Computed values

Q: What does AM05 give for HfZr3O8(001) surface in Immm (thickness t = 3.5 Å)?
A: The WF is 5.48 eV.

Task: estimate the PBEsol result for AgCuAl(100) surface in Imm2 (thickness t = 6.0 Å).
Answer: WF 4.01 eV

Q: What does PBE give for tetragonal zirconium trialuminide(100) surface (thickness t = 4.0 Å)?
A: The WF is 3.97 eV.
In the lab, ZrAl3 (phase not stated) shows a work function of 3.31 eV (1400 K, approximate).

Task: estimate the r2SCAN result for the (010) surface of TiIrSi2 in Pmc21 (4.7 Å film).
Answer: WF 4.89 eV

Task: estimate the vdW-DF-cx result for C40 tantalum digermanide(0001) surface (thickness t = 9.1 Å).
Answer: WF 4.53 eV

Q: What does r2SCAN give for SrCu2Sb2(110) surface in P4/nmm (thickness t = 4.5 Å)?
A: The WF is 3.93 eV.

Task: estimate the r2SCAN result for a slab cut parallel to the (001) plane of CoAl2 (roughly 8 Å in thickness, outermost Al sites occupied by Ru) (remark: doubtful).
Answer: WF 4.10 eV

Task: estimate the PBE result for AuCu3-type LuGa3(111) surface (thickness t = 4.9 Å).
Answer: WF 3.51 eV

Q: What does PBEsol give for Pd2GeSi(010) surface in P21/m (thickness t = 5.2 Å)?
A: The WF is 4.58 eV.

Q: What does PBEsol give for the (001) surface of Pt2GeSi in P21/c (7.3 Å film)?
A: The WF is 4.86 eV.

Task: estimate the WC result for a slab cut parallel to the (010) plane of PdNiGeSi (roughly 12 angstroms thick, using the ordered phase's crystallographic axes).
Answer: WF 4.79 eV

Task: estimate the HSE06 result for a slab cut parallel to the (001) plane of zinc tin antimonide (ca. 14 Å thick) (remark: doubtful: this k-mesh is coarse for a metal).
Answer: WF 4.68 eV